First-principles data

With DFT (PBEsol), we obtain for a neutral aluminum vacancy defect in cubic Al8 Cu3 Ru1 [Pm-3m] (24-atom host supercell) an electronic density of states near the Fermi level (within about 0.4 eV) of 0.422 states/eV per atom.

With DFT (PBEsol), we obtain for a tungsten atom occupying an aluminum lattice site (6-fold site) in δ-Pd2Al3 [P-3m1] (3.7% W doping) an electronic density of states near the Fermi level (within about 0.4 eV) of 0.319 states/eV per atom.